DFT results

Th5Gd2Ba3As10 (R-3m, No. 166) by r2SCAN+rVV10 (remark: the magnetic order is undecided) -> magnetic moment per atom 0.00 μ_B/atom
Ag3Ba2LiS4 (P-4m2, No. 115) by r2SCAN+rVV10 -> volume per atom 21.8 Å³/atom